Simulation summary

compound; symmetry; theory; remark; result
Cu₃Sc₂AlSiSe₈; P4̄; PET-OMat-S (machine-learned potential); -; "second-order elastic constant C44 21.04 GPa; Γ-point frequency of the computational cell's topmost phonon branch 392.0 1/cm; formation energy referenced to the P4̄ phases of Cu₃Sc₃SiSe₈ and Cu₃Al₃SiSe₈ 3.109 meV per atom; ν_VRH 0.356; longitudinal wave velocity of the polycrystalline aggregate 3.889 km s⁻¹; vt (polycrystal) 1.841 km s⁻¹"
MgAu₄Zn₂Al; R3̄m; PET-OMat-S (machine-learned potential); -; "second-order elastic constant C44 9.21 GPa; ν_VRH 0.428; longitudinal wave velocity of the polycrystalline aggregate 3.116 km s⁻¹; vt (polycrystal) 1.104 km s⁻¹; Debye temperature (elastic) 146.0 K"
ScMnFeB₂; I4̄m2; MACE-MPA-0 (machine-learned potential); -; "second-order elastic constant C44 107.5 GPa; ν_VRH 0.267"
PdAgZn2; P4/mmm; PET-MAD-S 1.6 (machine-learned potential); -; "second-order elastic constant C44 61.39 GPa; ν_VRH 0.394; longitudinal wave velocity of the polycrystalline aggregate 3.650 km s⁻¹; vt (polycrystal) 1.526 km s⁻¹; Debye temperature (elastic) 209.3 K"
CaMg₃Cu₃; P6₃/m; SevenNet-0 (machine-learned potential); -; "second-order elastic constant C44 22.26 GPa; ν_VRH 0.322; longitudinal wave velocity of the polycrystalline aggregate 3.741 km s⁻¹; vt (polycrystal) 1.917 km s⁻¹; Debye temperature (elastic) 237.8 K"
Zr₂Pd₄ZnAl; P3̄m1; PET-OMat-S (machine-learned potential); -; "second-order elastic constant C44 35.58 GPa; ν_VRH 0.354; longitudinal wave velocity of the polycrystalline aggregate 4.881 km s⁻¹; vt (polycrystal) 2.323 km s⁻¹; Debye temperature (elastic) 300.5 K"
ScPd₄As₂; P4₂/mnm; PET-OMAD-S (machine-learned potential); -; "second-order elastic constant C44 42.04 GPa; ν_VRH 0.429; longitudinal wave velocity of the polycrystalline aggregate 4.343 km s⁻¹; vt (polycrystal) 1.528 km s⁻¹; Debye temperature (elastic) 203.9 K"
TiTa5Pt2; P-4m2; PET-OMat-S (machine-learned potential); -; "second-order elastic constant C44 61.49 GPa; ν_VRH 0.314; longitudinal wave velocity of the polycrystalline aggregate 4.390 km s⁻¹; vt (polycrystal) 2.287 km s⁻¹; Debye temperature (elastic) 295.1 K"
Ca₅Ir₃S₁₂; P6̄2m; SevenNet-l3i5 (machine-learned potential); -; "second-order elastic constant C44 22.70 GPa; Γ-point frequency of the computational cell's topmost phonon branch 336.6 1/cm; ν_VRH 0.324; longitudinal wave velocity of the polycrystalline aggregate 4.318 km s⁻¹; vt (polycrystal) 2.204 km s⁻¹; Debye temperature (elastic) 266.2 K"
Ba₂SrZn; P4mm; MACE-MPA-0 (machine-learned potential); -; "second-order elastic constant C44 9.51 GPa; ν_VRH 0.282; longitudinal wave velocity of the polycrystalline aggregate 2.445 km s⁻¹; vt (polycrystal) 1.348 km s⁻¹; Debye temperature (elastic) 125.0 K"
In₃Ga₂P₂Sb₃; R3m; PBEsol; -; "second-order elastic constant C44 23.73 GPa; ν_VRH 0.294; empirically predicted hardness HV 3.758 GPa; longitudinal wave velocity of the polycrystalline aggregate 4.010 km s⁻¹; vt (polycrystal) 2.165 km s⁻¹; Debye temperature (elastic) 235.6 K"
Ag3Ga2AlSe6; I-4; PET-OMat-S (machine-learned potential); -; "second-order elastic constant C44 22.69 GPa; ν_VRH 0.348"
La₃Pd₂CuIn₃; P6̄2m; PET-OMAD-S (machine-learned potential); -; "second-order elastic constant C44 49.48 GPa; ν_VRH 0.320; longitudinal wave velocity of the polycrystalline aggregate 3.817 km s⁻¹; vt (polycrystal) 1.962 km s⁻¹; Debye temperature (elastic) 230.2 K"
La₃MnGaS₇; P6₃; MACE-MPA-0 (machine-learned potential); not the ground state; "second-order elastic constant C44 31.97 GPa; ν_VRH 0.282; longitudinal wave velocity of the polycrystalline aggregate 4.258 km s⁻¹; vt (polycrystal) 2.347 km s⁻¹; Debye temperature (elastic) 272.7 K"
SrRh2O6; P-31m; PBEsol; doubtful; "second-order elastic constant C44 35.81 GPa; ν_VRH 0.328; longitudinal wave velocity of the polycrystalline aggregate 5.216 km s⁻¹; vt (polycrystal) 2.639 km s⁻¹; Debye temperature (elastic) 370.8 K"
Ta4V3C7; R-3m; PET-OMat-S (machine-learned potential); -; "second-order elastic constant C44 207.0 GPa; ν_VRH 0.241"
LaNb₂Al₄; I4/mmm; PET-MAD-S 1.6 (machine-learned potential); -; "second-order elastic constant C44 49.21 GPa; ν_VRH 0.257; longitudinal wave velocity of the polycrystalline aggregate 5.653 km s⁻¹; vt (polycrystal) 3.234 km s⁻¹; Debye temperature (elastic) 399.1 K"
Ir₂Rh₇; P3̄1m; PET-OMat-S (machine-learned potential); -; "second-order elastic constant C44 140.1 GPa; ν_VRH 0.252; longitudinal wave velocity of the polycrystalline aggregate 5.726 km s⁻¹; vt (polycrystal) 3.297 km s⁻¹; Debye temperature (elastic) 450.8 K"
Ti2TaNbN4; I4/mmm; MACE-MPA-0 (machine-learned potential); -; "second-order elastic constant C44 58.14 GPa; ν_VRH 0.331; longitudinal wave velocity of the polycrystalline aggregate 6.916 km s⁻¹; vt (polycrystal) 3.474 km s⁻¹; Debye temperature (elastic) 534.3 K"
Au₄In₅Sn₃; I4̄2m; MACE-MPA-0 (machine-learned potential); -; "second-order elastic constant C44 14.97 GPa; ν_VRH 0.369; longitudinal wave velocity of the polycrystalline aggregate 2.946 km s⁻¹; vt (polycrystal) 1.342 km s⁻¹; Debye temperature (elastic) 153.3 K"
Cs₂AlH₅; P4/mmm; HSE06; -; "second-order elastic constant C44 17.96 GPa; ν_VRH 0.193; longitudinal wave velocity of the polycrystalline aggregate 3.477 km s⁻¹; vt (polycrystal) 2.144 km s⁻¹; Debye temperature (elastic) 260.4 K"
Mg₃Y₂Sc; P4/mmm; PET-OMAD-S (machine-learned potential); -; "second-order elastic constant C44 42.36 GPa; ν_VRH 0.279"
FeCo₆Pd; P3m1; PET-OMat-S (machine-learned potential); -; "second-order elastic constant C44 46.00 GPa; ν_VRH 0.323; longitudinal wave velocity of the polycrystalline aggregate 5.126 km s⁻¹; vt (polycrystal) 2.619 km s⁻¹; Debye temperature (elastic) 385.8 K"
Mn₅Rh; P6̄2m; SevenNet-0 (machine-learned potential); -; "second-order elastic constant C44 81.00 GPa; ν_VRH 0.406; longitudinal wave velocity of the polycrystalline aggregate 6.623 km s⁻¹; vt (polycrystal) 2.633 km s⁻¹; Debye temperature (elastic) 391.3 K"
Co₂AuCu₃Sn₆; P312; PET-OMat-S (machine-learned potential); -; "second-order elastic constant C44 42.76 GPa; ν_VRH 0.344; longitudinal wave velocity of the polycrystalline aggregate 3.824 km s⁻¹; vt (polycrystal) 1.863 km s⁻¹; Debye temperature (elastic) 232.8 K"
Co2Pt3Ni; P-3m1; EAM (force field); -; "second-order elastic constant C44 56.65 GPa; ν_VRH 0.370; longitudinal wave velocity of the polycrystalline aggregate 4.334 km s⁻¹; vt (polycrystal) 1.971 km s⁻¹; Debye temperature (elastic) 282.2 K"
ZrCo2Ni4; I4/mmm; EAM (force field); -; "second-order elastic constant C44 36.55 GPa; ν_VRH 0.359; longitudinal wave velocity of the polycrystalline aggregate 5.172 km s⁻¹; vt (polycrystal) 2.426 km s⁻¹; Debye temperature (elastic) 353.7 K"
Ti₂CoPd; Cmmm; EAM (force field); -; "second-order elastic constant C44 79.32 GPa; ν_VRH 0.376; longitudinal wave velocity of the polycrystalline aggregate 5.120 km s⁻¹; vt (polycrystal) 2.281 km s⁻¹; Debye temperature (elastic) 308.1 K"
Ti₄C₂GeSn; P6̄m2; PET-OMat-S (machine-learned potential); -; "second-order elastic constant C44 105.6 GPa; ν_VRH 0.222; longitudinal wave velocity of the polycrystalline aggregate 6.764 km s⁻¹; vt (polycrystal) 4.045 km s⁻¹; Debye temperature (elastic) 549.8 K"
Hg₈SeTe₇; P4̄2m; PET-MAD-S 1.6+D3(BJ) (machine-learned potential); -; "second-order elastic constant C44 18.26 GPa; ν_VRH 0.382"
AgIn2PSe2; I-4m2; MACE-MPA-0 (machine-learned potential); -; "second-order elastic constant C44 18.19 GPa; ν_VRH 0.360; longitudinal wave velocity of the polycrystalline aggregate 3.559 km s⁻¹; vt (polycrystal) 1.665 km s⁻¹; Debye temperature (elastic) 183.3 K"
Zr3NbPd2; P4/mmm; PET-OMat-S (machine-learned potential); -; "second-order elastic constant C44 43.86 GPa; ν_VRH 0.388; longitudinal wave velocity of the polycrystalline aggregate 4.469 km s⁻¹; vt (polycrystal) 1.910 km s⁻¹; Debye temperature (elastic) 239.6 K"